Calculations on t-BaSnF₄ with GW (G0W0@r2SCAN) yield a calculated lowest direct bandgap of 5.94 eV, a quasiparticle residue at the top of the valence band of 0.81, a Z_CBM of 0.83, a calculated band gap including spin-orbit coupling of 5.82 eV and a calculated E_g^dir (with SOC) of 5.92 eV.